Task: estimate the PET-MAD-S 1.6 (machine-learned potential) result for a S dopant on a Se site (site 1 of 3) in Sn5TeSe5 (P-1, triclinic) (1 in 15).
Answer: substitution energy 0.00 eV

Task: estimate the HSE06 result for a Lu dopant on a vanadium site in B2 VRu (1 in 16).
Answer: substitution energy -0.11 eV

Task: estimate the r²SCAN+rVV10 result for Zn substituting for Li in Li2VF6 (P42/mnm) (1 in 8) (remark: doubtful: it includes the strain energy of another functional's geometry).
Answer: substitution energy 1.64 eV

Q: What does MACE-MPA-0 (machine-learned potential) give for a Ge dopant on a Si site in PtNiSi (P4/nmm, tetragonal) (1 in 8)?
A: The substitution energy is 0.79 eV.

Q: What does PET-OMat-S+D3(BJ) (machine-learned potential) give for a N dopant on a S site (next to 3 Hf) in HfSn2S2Se4 (P3m1, trigonal) (1 in 8)?
A: The substitution energy is 1.39 eV.

Q: What does r²SCAN give for an In dopant on a Sn site in AuCu4Sn (F-43m, cubic) (1 in 4) (remark: doubtful)?
A: The substitution energy is -0.42 eV.

Q: What does MACE-MPA-0 (machine-learned potential) give for Sn substituting for Ge (next to 2 Co and 4 Fe) in Fe5CoGe6 (P2/m) (1 in 12)?
A: The substitution energy is 0.70 eV.

Task: estimate the r²SCAN result for a Si dopant on an Au site in TiAu2 (I4/mmm, tetragonal) (1 in 18).
Answer: substitution energy 1.24 eV

Task: estimate the r²SCAN result for a Hf dopant on a Zr site in Zr4FeCo (I422, tetragonal) (1 in 16).
Answer: substitution energy -0.05 eV

Q: What does r²SCAN+D3(BJ) give for a Si dopant on a Sb site in SbAs3Te6 (P2_1/m, monoclinic) (1 in 4) (remark: doubtful)?
A: The substitution energy is 0.87 eV.

Task: estimate the LDA result for an I dopant on a Te site (6-fold site) in Bi2Te3-type In2Te3 (R-3m, rhombohedral) (1 in 21) (remark: doubtful: it includes the strain energy of another functional's geometry).
Answer: substitution energy -0.51 eV

Task: estimate the PBEsol result for O substituting for S (site 1 of 2) in Sc6Ge2PS3 (P-1) (1 in 9).
Answer: substitution energy -0.64 eV

Task: estimate the BEEF-vdW result for a Na dopant on a Hf site in HfTiAl2 (P4/mmm, tetragonal) (1 in 8) (remark: doubtful: it includes the strain energy of another functional's geometry).
Answer: substitution energy 2.09 eV

Q: What does HSE06 give for P substituting for N in Sc3AlN2 (P63/mmc) (1 in 16)?
A: The substitution energy is 2.92 eV.

Task: estimate the PBEsol result for a Ga dopant on an Au site in RhNiAuIn (F-43m, cubic) (1 in 8).
Answer: substitution energy -1.37 eV

Task: estimate the BEEF-vdW result for a vanadium dopant on a Hf site in Al4Hf2NbC6 (R-3m, rhombohedral) (1 in 8) (remark: doubtful: it includes the strain energy of another functional's geometry).
Answer: substitution energy 2.11 eV

Q: What does LDA give for an In dopant on an Au site in BaAuSn3 (I4mm, tetragonal) (1 in 5) (remark: doubtful: it includes the strain energy of another functional's geometry)?
A: The substitution energy is 1.19 eV.

Q: What does r²SCAN give for a P dopant on a Se site (site 2 of 2) in Zn2SeTe (Pmm2, orthorhombic) (1 in 6)?
A: The substitution energy is 1.83 eV.

Q: What does r²SCAN give for Ga substituting for Zn in RuRhZnSn (F-43m) (1 in 8)?
A: The substitution energy is -0.40 eV.

Task: estimate the SevenNet-l3i5 (machine-learned potential) result for Ga substituting for Ge in LuCo2Ge2 (I4/mmm) (1 in 10).
Answer: substitution energy 0.46 eV

Q: What does PBEsol give for a Pb dopant on a Mo site in Mo3Ni (Pm-3n, cubic) (1 in 24)?
A: The substitution energy is 2.15 eV.

Task: estimate the mBEEF result for In substituting for Sb (site 2 of 2) in GeSb2Te4 (R3m) (1 in 8) (remark: doubtful: it includes the strain energy of another functional's geometry).
Answer: substitution energy -0.46 eV

Q: What does PBEsol give for Fe substituting for V (site 1 of 3) in TiTa2V3C3 (P3m1) (1 in 12)?
A: The substitution energy is 0.73 eV.

Q: What does r²SCAN give for an Au dopant on a Pt site in RuPtAl2 (P4/mmm, tetragonal) (1 in 8)?
A: The substitution energy is 1.82 eV.